Formula  Symmetry  Method  Result
Al2W5  R-3m  PBEsol  elastic stiffness c33 458.6 GPa; elastic stiffness c44 45.73 GPa; Poisson's ratio (Voigt–Reuss–Hill average) 0.346; polycrystalline longitudinal elastic wave velocity v_l 4.682 km/s; transverse sound velocity v_t of the polycrystalline aggregate 2.273 km/s; Debye temperature from elastic constants 305.7 K
MoVC  P31m, #157  PBEsol  elastic stiffness c33 461.4 GPa; elastic stiffness c44 163.0 GPa; Poisson's ratio (Voigt–Reuss–Hill average) 0.282; polycrystalline longitudinal elastic wave velocity v_l 7.984 km/s; transverse sound velocity v_t of the polycrystalline aggregate 4.400 km/s; Debye temperature from elastic constants 648.3 K
CuTi₂B₂  P4/mbm, #127  PBEsol  elastic stiffness c33 288.7 GPa; elastic stiffness c44 205.5 GPa; Poisson's ratio (Voigt–Reuss–Hill average) 0.249; polycrystalline longitudinal elastic wave velocity v_l 8.089 km/s; transverse sound velocity v_t of the polycrystalline aggregate 4.673 km/s; Debye temperature from elastic constants 705.1 K
Mg₄SSe₂Te  P4̄m2, #115  LDA  elastic stiffness c33 54.61 GPa; elastic stiffness c44 21.05 GPa; Poisson's ratio (Voigt–Reuss–Hill average) 0.365; polycrystalline longitudinal elastic wave velocity v_l 4.569 km/s; transverse sound velocity v_t of the polycrystalline aggregate 2.104 km/s; Debye temperature from elastic constants 238.4 K
SnLaZn  P4/nmm, #129  PBEsol  elastic stiffness c33 114.5 GPa; elastic stiffness c44 23.29 GPa; ħω_p (directional average) 3.543 eV; ħω_p,ab 3.903 eV; intraband plasma energy for polarisation parallel to the c axis 2.684 eV; orientation-averaged ρλ product 19.81 10⁻¹⁶ Ω m²
CaSb₂ZrO₆  R3, #146  PBEsol  elastic stiffness c33 38.66 GPa; elastic stiffness c44 18.41 GPa; Poisson's ratio (Voigt–Reuss–Hill average) 0.216; polycrystalline longitudinal elastic wave velocity v_l 3.588 km/s; transverse sound velocity v_t of the polycrystalline aggregate 2.160 km/s; Debye temperature from elastic constants 283.0 K
SrMgPdSi2  I-4m2  PBEsol  elastic stiffness c33 158.8 GPa; elastic stiffness c44 59.12 GPa; ħω_p (directional average) 4.372 eV; ħω_p,ab 4.392 eV; intraband plasma energy for polarisation parallel to the c axis 4.331 eV; orientation-averaged ρλ product 17.79 10⁻¹⁶ Ω m²
Ga₂AgAu₂Lu  P3̄m1, #164  PBEsol  elastic stiffness c33 117.7 GPa; elastic stiffness c44 29.01 GPa; ħω_p (directional average) 6.345 eV; ħω_p,ab 6.119 eV; intraband plasma energy for polarisation parallel to the c axis 6.773 eV; orientation-averaged ρλ product 10.43 10⁻¹⁶ Ω m²
Pd₈Te  I4/mmm, #139  PBEsol  elastic stiffness c33 219.5 GPa; elastic stiffness c44 65.43 GPa; Poisson's ratio (Voigt–Reuss–Hill average) 0.398; polycrystalline longitudinal elastic wave velocity v_l 4.511 km/s; transverse sound velocity v_t of the polycrystalline aggregate 1.855 km/s; Debye temperature from elastic constants 252.5 K
CoSrSi  P4/nmm, #129  HSE06  elastic stiffness c33 40.11 GPa; elastic stiffness c44 17.86 GPa; Poisson's ratio (Voigt–Reuss–Hill average) 0.191; polycrystalline longitudinal elastic wave velocity v_l 4.471 km/s; transverse sound velocity v_t of the polycrystalline aggregate 2.764 km/s; Debye temperature from elastic constants 320.6 K
RhW  P4/nmm, #129  PBEsol  elastic stiffness c33 387.2 GPa; elastic stiffness c44 154.5 GPa; Poisson's ratio (Voigt–Reuss–Hill average) 0.336; polycrystalline longitudinal elastic wave velocity v_l 5.312 km/s; transverse sound velocity v_t of the polycrystalline aggregate 2.642 km/s; Debye temperature from elastic constants 361.2 K
ordered Cd₀.₂Zn₀.₈O  I4/mmm, #139  PBEsol  elastic stiffness c33 241.2 GPa; elastic stiffness c44 66.72 GPa; Poisson's ratio (Voigt–Reuss–Hill average) 0.342; polycrystalline longitudinal elastic wave velocity v_l 5.879 km/s; transverse sound velocity v_t of the polycrystalline aggregate 2.878 km/s; Debye temperature from elastic constants 440.1 K
ordered Nb₀.₈₇₅Ta₀.₁₂₅  I4/mmm, #139  PBEsol  elastic stiffness c33 270.5 GPa; elastic stiffness c44 23.94 GPa; Poisson's ratio (Voigt–Reuss–Hill average) 0.411; polycrystalline longitudinal elastic wave velocity v_l 4.864 km/s; transverse sound velocity v_t of the polycrystalline aggregate 1.888 km/s; Debye temperature from elastic constants 245.3 K
Zn₂HgCd₃Te₆  P3m1, #156  PBEsol  elastic stiffness c33 76.79 GPa; elastic stiffness c44 14.36 GPa; Poisson's ratio (Voigt–Reuss–Hill average) 0.334; polycrystalline longitudinal elastic wave velocity v_l 3.248 km/s; transverse sound velocity v_t of the polycrystalline aggregate 1.622 km/s; Debye temperature from elastic constants 170.5 K
Cu₂Zn₃V  P4/mmm, #123  PBEsol  elastic stiffness c33 184.2 GPa; elastic stiffness c44 101.3 GPa; ħω_p (directional average) 5.898 eV; ħω_p,ab 6.399 eV; intraband plasma energy for polarisation parallel to the c axis 4.741 eV; orientation-averaged ρλ product 9.411 10⁻¹⁶ Ω m²
AlZr₂Y  P4/mmm, #123  HSE12  elastic stiffness c33 113.3 GPa; elastic stiffness c44 48.75 GPa; Poisson's ratio (Voigt–Reuss–Hill average) 0.260; polycrystalline longitudinal elastic wave velocity v_l 5.079 km/s; transverse sound velocity v_t of the polycrystalline aggregate 2.891 km/s; Debye temperature from elastic constants 338.2 K